DFT results

| compound | symmetry | system | method | remark | result | lab value |
|---|---|---|---|---|---|---|
| magnesium hafnium titanium nitride (Mg2HfTiN4) | P2/m, #10 | - | r²SCAN | - | volume 10.5 Å³/atom | - |
| iridium (0001) surface | P6_3/mmc, #194 | 6.6 Å thick film | HISS | - | calculated band gap 0.00 eV | bulk Ir (phase not stated): band gap = 0 eV (metallic, no gap) |
| ZrNi2Si2 | I4/mmm | Ru substituting for Si, 1 in 10 | HISS | - | density of states within about 0.4 eV of the Fermi level 0.360 states/eV per atom | - |
| Pd-Cu compound Pd4Cu5 | Immm, #71 | (010)-oriented surface, 8.0 Å thick film | HSE06 | - | work function 4.62 eV | - |
| Ca2Ag4Al5 | Fmmm | - | r2SCAN+rVV10 | - | density of states within about 0.4 eV of the Fermi level 0.292 states/eV per atom | - |
| CsNa2CuO2 | I4/mmm | neutral Cu vacancy, 30-atom cell | r²SCAN | - | net spin moment of the cell 1 μB; largest spin moment on one atom 0.142 μB | - |
| hafnium zirconium tantalum sulfide (HfZrTaS6) | - | 2D sheet | r²SCAN | - | work function 5.23 eV | - |
| molybdenum vanadium telluride (MoVTe4) | P-3m1, #164 | substitutional indium on the vanadium site, sublattice concentration 1/6 | r2SCAN+rVV10 | doubtful: the moment doesn't fit the electron count, so bands are partly filled on this k-mesh | net spin moment of the cell 7.164 μB; largest spin moment on one atom 1.983 μB | - |
| InAlSe2 | I4/mcm | (100) surface, 4.1 Å film | SG4 | doubtful: the gap is so narrow that the bands may be crossed or inverted | calculated band gap 0.12 eV | - |
| Fe6Co | R-3m | (0001) surface, 5.7 Å film | HISS | doubtful: the cells may be in different spin or electronic states, so their differences needn't come from the stated change | work function 4.21 eV | - |
| Cr3Ge | Pm-3n | - | HSE06 | - | density of states within about 0.4 eV of the Fermi level 0.524 states/eV per atom | - |
| barium vanadium oxide (BaV3O8) | P2_1/m, #11 | substitutional ruthenium on the vanadium site (site 2 of 3), sublattice concentration 1/12 | PBEsol | - | net spin moment of the cell 2.998 μB; largest spin moment on one atom 0.627 μB | - |